Relaxed structures from a DFT study of the reaction O-AlEt2* + OH → O-AlEt(OH)* + Et (ligand's substitution by a radical; following O-H* + AlEt3 → O-AlEt2* + C2H6; the grafted Al is bonded to one O and one OH of the surface) on hydroxylated α-Al2O3(0001), with 15.3 bridging OH per nm²

They can include metastable forms and reference structures, such as a clean host or a free molecule. Learned potentials proposed many of the starting structures, and made any amorphous part.

A slab (Al50C2H26O85), relaxed in r2SCAN+rVV10 with the first 35 atoms held:
163
Lattice="12.5758 0 0 -6.2879 10.891 0 0 0 22.5" pbc="T T F"
Al 0.001 0 6
Al 8.085 1.556 6
Al 3.594 3.112 6
Al -0.897 4.668 6
Al 7.187 6.224 6
Al 2.696 7.78 6
Al -1.796 9.335 6
O 11.002 0.59 6.137
O 1.299 1.069 6.137
O 3.871 1.453 6.137
O 6.511 2.146 6.137
O 9.383 2.625 6.137
O -0.621 3.009 6.137
O 2.019 3.702 6.137
O 4.892 4.181 6.137
O 7.464 4.565 6.137
O -2.472 5.258 6.137
O 0.401 5.737 6.137
O 2.972 6.121 6.137
O 5.612 6.814 6.137
O -4.091 7.293 6.137
O -1.519 7.677 6.137
O 1.121 8.369 6.137
O 3.994 8.848 6.137
O 6.565 9.233 6.137
O -3.37 9.925 6.137
O -0.498 10.404 6.137
O 2.074 10.788 6.137
Al 5.39 1.038 7.002
Al 0.899 2.594 7.002
Al 8.984 4.149 7.002
Al 4.492 5.705 7.002
Al 0.001 7.261 7.002
Al -4.49 8.817 7.002
Al 3.594 10.373 7.002
Al 2.694 0.519 7.283
Al 10.78 2.073 7.28
Al 6.29 3.63 7.281
Al 1.797 5.188 7.281
Al -2.695 6.743 7.278
Al 5.39 8.299 7.282
Al 0.9 9.854 7.28
O 4.275 0.068 8.284
O 6.788 0.557 8.277
O 9.598 0.93 8.278
O -0.213 1.621 8.277
O 2.298 2.122 8.289
O 5.108 2.491 8.285
O 7.868 3.174 8.281
O 10.378 3.67 8.271
O 0.62 4.047 8.284
O 3.381 4.729 8.284
O 5.89 5.222 8.282
O 8.697 5.599 8.276
O -1.12 6.29 8.271
O 1.4 6.783 8.278
O 4.208 7.153 8.28
O 6.971 7.845 8.279
O -3.093 8.34 8.277
O -0.285 8.713 8.279
O 2.477 9.398 8.279
O 4.993 9.893 8.276
O -4.773 10.27 8.279
Al -0.908 4.665 9.141
Al 7.19 6.223 9.148
Al 0.002 0.001 9.151
Al 8.088 1.548 9.151
Al 3.601 3.111 9.158
Al 2.698 7.78 9.16
Al -1.8 9.336 9.154
Al 5.389 1.032 9.614
Al 0.899 2.599 9.619
Al 8.978 4.143 9.61
Al 4.495 5.705 9.61
Al -0.013 7.275 9.599
Al -4.492 8.818 9.613
Al 3.593 10.365 9.613
O -0.637 3.227 10.438
O 0.184 5.642 10.435
O 8.362 0.111 10.463
O 11.189 0.474 10.462
O 1.119 0.971 10.47
O 3.866 1.68 10.468
O 6.7 2.025 10.463
O 9.196 2.513 10.464
O 2.225 3.618 10.499
O 4.703 4.082 10.499
O 7.461 4.784 10.464
O -2.296 5.139 10.464
O 2.973 6.32 10.463
O 5.802 6.7 10.461
O 8.302 7.185 10.462
O -1.526 7.901 10.459
O 1.305 8.237 10.473
O 3.802 8.734 10.46
O 6.567 9.459 10.46
O -3.185 9.814 10.469
O -0.68 10.294 10.469
Al 1.722 5.226 11.321
Al 2.7 0.513 11.401
Al 10.781 2.067 11.383
Al 6.309 3.614 11.38
Al -2.689 6.735 11.387
Al 5.391 8.303 11.378
Al 0.91 9.836 11.389
Al 12.558 0.023 11.725
Al 8.069 1.561 11.725
Al 3.585 3.115 11.74
Al -0.925 4.67 11.717
Al 7.169 6.249 11.715
Al -1.811 9.348 11.726
Al 2.661 7.752 11.754
O 5.141 2.625 12.549
O 0.638 4.19 12.487
O 4.252 7.336 12.545
O 6.947 0.427 12.613
O 9.61 1.09 12.562
O -0.421 1.547 12.617
O 2.449 2.013 12.613
H 0.323 2.174 12.631
O 7.667 3.091 12.624
O -2.046 3.547 12.607
O 6.034 5.106 12.602
O 8.702 5.762 12.566
O -1.316 6.195 12.616
O 6.773 7.768 12.618
O -2.938 8.216 12.608
H 7.531 8.376 12.646
O -0.267 8.856 12.563
O 2.272 9.295 12.629
O 5.144 9.784 12.606
O -4.765 10.441 12.571
O -2.216 10.869 12.628
H 4.824 0.593 12.652
H 8.426 3.699 12.652
H 4.267 5.089 12.693
O 1.684 6.546 12.671
H -0.557 6.801 12.662
H 3.037 9.895 12.652
O 3.395 4.636 12.842
H 7.344 0.139 13.438
H -1.66 3.273 13.443
H 6.4 4.833 13.447
H -2.554 7.935 13.442
H 5.525 9.495 13.439
H 9.792 1.325 13.471
H 2.754 1.776 13.491
H 5.337 2.8 13.469
H 0.733 4.279 13.461
H 8.871 6.012 13.474
H 4.39 7.614 13.451
H -0.085 9.09 13.472
H -4.598 10.675 13.483
Al 2.495 5.75 14.025
H 5.617 6.537 14.811
O 1.46 4.607 14.882
H 3.49 7.855 15.192
C 3.513 6.772 15.387
H 1.075 4.853 15.722
C 4.961 6.329 15.661
H 5.017 5.252 15.853
H 2.942 6.664 16.319
H 5.398 6.828 16.532

A slab (Al50C2H26O85), relaxed in r2SCAN+rVV10 with the first 35 atoms held:
163
Lattice="12.5758 0 0 -6.2879 10.891 0 0 0 22.5" pbc="T T F"
Al 0.001 0 6
Al 8.085 1.556 6
Al 3.594 3.112 6
Al -0.897 4.668 6
Al 7.187 6.224 6
Al 2.696 7.78 6
Al -1.796 9.335 6
O 11.002 0.59 6.137
O 1.299 1.069 6.137
O 3.871 1.453 6.137
O 6.511 2.146 6.137
O 9.383 2.625 6.137
O -0.621 3.009 6.137
O 2.019 3.702 6.137
O 4.892 4.181 6.137
O 7.464 4.565 6.137
O -2.472 5.258 6.137
O 0.401 5.737 6.137
O 2.972 6.121 6.137
O 5.612 6.814 6.137
O -4.091 7.293 6.137
O -1.519 7.677 6.137
O 1.121 8.369 6.137
O 3.994 8.848 6.137
O 6.565 9.233 6.137
O -3.37 9.925 6.137
O -0.498 10.404 6.137
O 2.074 10.788 6.137
Al 5.39 1.038 7.002
Al 0.899 2.594 7.002
Al 8.984 4.149 7.002
Al 4.492 5.705 7.002
Al 0.001 7.261 7.002
Al -4.49 8.817 7.002
Al 3.594 10.373 7.002
Al 2.695 0.519 7.283
Al 10.78 2.073 7.28
Al 6.29 3.631 7.281
Al 1.797 5.188 7.281
Al -2.695 6.743 7.278
Al 5.39 8.299 7.282
Al 0.9 9.854 7.28
O 4.275 0.068 8.283
O 6.788 0.557 8.277
O 9.598 0.931 8.277
O -0.213 1.621 8.277
O 2.298 2.122 8.288
O 5.108 2.491 8.285
O 7.868 3.175 8.281
O 10.378 3.67 8.271
O 0.62 4.047 8.284
O 3.381 4.729 8.284
O 5.89 5.222 8.281
O 8.697 5.599 8.277
O -1.119 6.289 8.272
O 1.4 6.783 8.278
O 4.207 7.152 8.28
O 6.971 7.845 8.279
O -3.093 8.34 8.276
O -0.285 8.713 8.28
O 2.476 9.399 8.279
O 4.993 9.893 8.276
O -4.773 10.27 8.279
Al -0.908 4.665 9.142
Al 7.189 6.223 9.149
Al 0.002 0.001 9.151
Al 8.088 1.549 9.151
Al 3.6 3.112 9.156
Al 2.697 7.78 9.162
Al -1.8 9.335 9.154
Al 5.389 1.032 9.613
Al 0.899 2.599 9.619
Al 8.977 4.144 9.611
Al 4.494 5.705 9.611
Al -0.011 7.274 9.6
Al -4.492 8.818 9.612
Al 3.593 10.365 9.613
O -0.636 3.228 10.439
O 0.187 5.643 10.439
O 8.362 0.113 10.461
O 11.189 0.475 10.462
O 1.119 0.97 10.47
O 3.866 1.678 10.466
O 6.7 2.026 10.463
O 9.195 2.514 10.464
O 2.224 3.616 10.499
O 4.703 4.081 10.498
O 7.461 4.785 10.466
O -2.296 5.14 10.463
O 2.972 6.32 10.464
O 5.804 6.7 10.459
O 8.302 7.185 10.463
O -1.525 7.9 10.459
O 1.305 8.236 10.474
O 3.802 8.734 10.458
O 6.568 9.46 10.459
O -3.185 9.812 10.469
O -0.68 10.294 10.468
Al 1.726 5.226 11.328
Al 2.699 0.51 11.4
Al 10.781 2.068 11.383
Al 6.308 3.615 11.38
Al -2.69 6.735 11.388
Al 5.392 8.306 11.375
Al 0.91 9.837 11.386
Al 12.558 0.025 11.725
Al 8.067 1.562 11.725
Al 3.584 3.107 11.735
Al -0.925 4.671 11.716
Al 7.167 6.251 11.717
Al -1.809 9.346 11.726
Al 2.664 7.753 11.758
O 5.141 2.624 12.547
O 0.637 4.194 12.493
O 4.259 7.338 12.531
O 6.946 0.428 12.613
O 9.609 1.092 12.562
O -0.421 1.548 12.618
O 2.449 2.007 12.613
H 0.322 2.176 12.634
O 7.666 3.093 12.624
O -2.047 3.548 12.606
O 6.03 5.11 12.61
O 8.7 5.763 12.567
O -1.317 6.195 12.616
O 6.771 7.77 12.619
O -2.937 8.215 12.61
H 7.527 8.38 12.649
O -0.264 8.854 12.563
O 2.274 9.303 12.62
O 5.139 9.788 12.6
H 3.04 9.901 12.637
O -4.766 10.438 12.57
O -2.215 10.867 12.628
H 4.826 0.591 12.651
H 8.426 3.7 12.65
H 4.259 5.078 12.69
O 1.699 6.548 12.687
H -0.56 6.803 12.664
O 3.386 4.624 12.831
H 7.345 0.137 13.437
H -1.664 3.277 13.444
H 6.414 4.828 13.445
H 4.449 7.528 13.45
H -2.552 7.934 13.443
H 5.497 9.499 13.443
H 9.793 1.321 13.472
H 2.762 1.764 13.487
H 5.336 2.795 13.467
H 0.708 4.299 13.467
H 8.871 6.017 13.474
H -0.081 9.086 13.473
H -4.6 10.672 13.483
Al 2.505 5.729 14.033
O 1.414 4.646 14.892
H 3.262 8.756 14.91
H 4.707 6.631 15.118
C 3.638 6.642 15.382
H 1.082 4.871 15.759
C 3.223 8.074 15.764
H 2.188 8.103 16.12
H 3.589 6.014 16.282
H 3.844 8.498 16.56

A slab (Al50C2H26O85), relaxed in r2SCAN+rVV10 with the first 35 atoms held:
163
Lattice="12.5758 0 0 -6.2879 10.891 0 0 0 22.5" pbc="T T F"
Al 0.001 0 6
Al 8.085 1.556 6
Al 3.594 3.112 6
Al -0.897 4.668 6
Al 7.187 6.224 6
Al 2.696 7.78 6
Al -1.796 9.335 6
O 11.002 0.59 6.137
O 1.299 1.069 6.137
O 3.871 1.453 6.137
O 6.511 2.146 6.137
O 9.383 2.625 6.137
O -0.621 3.009 6.137
O 2.019 3.702 6.137
O 4.892 4.181 6.137
O 7.464 4.565 6.137
O -2.472 5.258 6.137
O 0.401 5.737 6.137
O 2.972 6.121 6.137
O 5.612 6.814 6.137
O -4.091 7.293 6.137
O -1.519 7.677 6.137
O 1.121 8.369 6.137
O 3.994 8.848 6.137
O 6.565 9.233 6.137
O -3.37 9.925 6.137
O -0.498 10.404 6.137
O 2.074 10.788 6.137
Al 5.39 1.038 7.002
Al 0.899 2.594 7.002
Al 8.984 4.149 7.002
Al 4.492 5.705 7.002
Al 0.001 7.261 7.002
Al -4.49 8.817 7.002
Al 3.594 10.373 7.002
Al 2.695 0.518 7.283
Al 10.78 2.072 7.28
Al 6.29 3.631 7.28
Al 1.798 5.189 7.28
Al -2.696 6.743 7.278
Al 5.39 8.299 7.282
Al 0.901 9.854 7.28
O 4.275 0.068 8.284
O 6.788 0.558 8.278
O 9.599 0.932 8.277
O -0.212 1.622 8.28
O 2.298 2.123 8.29
O 5.109 2.49 8.285
O 7.868 3.174 8.281
O 10.379 3.669 8.273
O 0.62 4.047 8.285
O 3.379 4.727 8.283
O 5.89 5.221 8.28
O 8.697 5.598 8.277
O -1.12 6.29 8.272
O 1.399 6.784 8.277
O 4.207 7.152 8.277
O 6.972 7.846 8.277
O -3.092 8.34 8.276
O -0.286 8.713 8.28
O 2.476 9.399 8.278
O 4.994 9.894 8.276
O -4.773 10.271 8.279
Al -0.907 4.666 9.136
Al 7.188 6.224 9.149
Al 8.089 1.548 9.152
Al 3.603 3.112 9.154
Al 2.699 7.781 9.162
Al -1.8 9.335 9.153
Al -6.287 10.89 9.154
Al 5.392 1.031 9.614
Al 0.898 2.595 9.616
Al 8.974 4.144 9.611
Al 4.497 5.708 9.611
Al -0.01 7.276 9.599
Al -4.494 8.817 9.613
Al 3.594 10.365 9.615
O -0.629 3.231 10.449
O 0.187 5.641 10.438
O 8.362 0.115 10.462
O 11.19 0.477 10.463
O 1.119 0.971 10.472
O 3.865 1.678 10.465
O 6.698 2.027 10.465
O 9.196 2.515 10.465
O 2.214 3.614 10.509
O 4.697 4.081 10.498
O 7.459 4.784 10.466
O -2.296 5.14 10.462
O 2.969 6.319 10.451
O 5.808 6.703 10.451
O 8.304 7.185 10.46
O -1.525 7.897 10.46
O 1.306 8.236 10.474
O 3.801 8.735 10.455
O 6.567 9.461 10.461
O -3.184 9.81 10.469
O -0.679 10.293 10.469
Al 1.737 5.235 11.313
Al 2.699 0.507 11.393
Al 10.78 2.065 11.385
Al 6.304 3.618 11.386
Al -2.694 6.735 11.388
Al 5.389 8.305 11.392
Al 0.914 9.836 11.388
Al 12.558 0.02 11.731
Al 8.066 1.565 11.726
Al 3.58 3.105 11.734
Al -0.931 4.672 11.703
Al 7.162 6.252 11.715
Al -1.808 9.345 11.725
Al 2.675 7.758 11.762
O 0.638 4.2 12.521
O 4.26 7.351 12.514
O 6.944 0.429 12.613
H 4.836 0.584 12.646
O 9.608 1.099 12.564
O -0.419 1.548 12.623
O 2.458 1.997 12.623
H 0.328 2.169 12.635
O 5.135 2.628 12.552
O 7.66 3.094 12.626
O -2.042 3.551 12.606
O 6.013 5.116 12.597
O 8.698 5.762 12.566
O -1.31 6.192 12.618
H -0.563 6.813 12.65
O 6.778 7.771 12.615
O -2.934 8.213 12.611
H 7.533 8.381 12.644
O -0.264 8.85 12.562
O 2.268 9.301 12.627
O 5.134 9.795 12.597
O -4.76 10.437 12.568
O -2.211 10.867 12.627
H 8.413 3.709 12.657
H 4.232 5.076 12.708
O 1.691 6.549 12.673
H 3.044 9.886 12.658
O 3.357 4.618 12.829
H 7.345 0.134 13.434
H -1.663 3.269 13.442
H 0.641 4.471 13.448
H -2.55 7.933 13.445
H 5.442 9.476 13.448
H 9.791 1.322 13.476
H 2.833 1.708 13.458
H 5.336 2.804 13.47
H 6.344 4.883 13.468
H 8.853 6.024 13.473
H 4.402 7.351 13.472
H -0.075 9.073 13.473
H -4.599 10.662 13.483
Al 2.457 5.718 14.028
H 1.253 2.724 14.856
O 3.738 6.522 14.91
H 0.174 4.987 15.167
C 1.249 4.851 15.359
C 1.526 3.375 15.691
H 2.588 3.204 15.896
H 3.649 6.659 15.851
H 1.413 5.45 16.267
H 0.972 3.025 16.568
